{"formula": "Rb2Na2Cd2Te3Se", "sg": "Pm", "xc": "SevenNet-0 (machine-learned potential)", "Debye temperature derived from elastic moduli [K]": 104.0}
{"formula": "Ti8Ga4CN3", "sg": "P-3m1, no. 164", "xc": "LDA", "remark": "doubtful: it includes the strain energy of another functional's geometry", "E_form [eV atom⁻¹]": -1.40}
{"formula": "Ir2Rh2Zn2AlIn", "sg": "P-42m, no. 111", "xc": "PBEsol", "arithmetic mean of the Voigt and Reuss shear moduli [GPa]": 96.06, "Young's modulus (Voigt–Reuss–Hill average) [GPa]": 250.4, "highest phonon frequency at q = 0 for the cell used in the calculation [cm^-1]": 330.9, "formation energy referenced to the P-43m phases of IrRhZnAl and IrRhZnIn [meV per atom]": 25.49, "Poisson's ratio (Hill)": 0.303, "speed of sound (longitudinal, polycrystalline) [km s⁻¹]": 5.169}
{"formula": "Sc4AlN5", "sg": "I4/m, no. 87", "case": "neutral nitrogen vacancy (next to 1 Al and 5 Sc), 30 atoms/cell", "xc": "r2SCAN", "calculated largest E_g near the Fermi energy [eV]": 0.373, "calculated energy gap between occupied and unoccupied states [eV]": 0.000}